Calculated properties

YAlO3, (11-20) film, about 11 Å thick (on the ordered crystal's own axes); revTPSS; valence band maximum below the vacuum level 6.46 eV
MgZnO2 (space group R-3m), (10-10) surface, 5.3 Å film; HSE06@PBE; EA 3.59 eV
Mg2CdO3 (space group Immm), (010) surface, 8.9 Å film; rVV10; valence band maximum below the vacuum level 5.19 eV
K2PdCl4 (space group P4/mmm, no. 123), neutral V_Pd, simulation box of 28 atoms; r²SCAN; total spin magnetic moment of the cell 2.001 μB; maximum spin magnetic moment on a single atom 0.228 μB
alpha-PbO (space group P4/nmm, no. 129), two-dimensional crystal, N = 2 layers; PBE; valence band maximum below the vacuum level 4.27 eV
hcp Ag (space group P63/mmc, no. 194), Ge_Ag, substituted fraction x = 1/36; r²SCAN; lattice parameter a 2.904 Å; lattice parameter c 4.745 Å; average distance from the impurity site to the 12 nearest atoms 2.904 Å; relative change in volume per atom -0.279 %
Al2SeS (space group R3m, no. 160), two-dimensional crystal, 1-layer-thick film; optB88-vdW (remark: doubtful); EA 4.11 eV
YScAlN3 (space group P3m1, no. 156), (11-20) face, film thickness 4.8 Å; PBEsol; surface energy σ 2.56 J/m2